We ran GGA-PBEsol on Ag2Ga2SeTe3 (C2) and found that its formation energy is -0.26 eV per atom. We ran WC on tetragonal Pb₂CsF₅ (No. 139) and found that its reciprocal of the direction-averaged inverse hole effective mass is 0.873 m_e, its C11 is 90.71 GPa, its C12 is 49.67 GPa, its C13 is 3.12 GPa and its C33 is 26.78 GPa.